| crystal | symmetry | case | functional | density of states within about 0.2 eV of the Fermi level [states/eV per atom] |
|---|---|---|---|---|
| LuB2C(100) slab | Pbam | 13.3 Å thin film | LDA | 0.207 |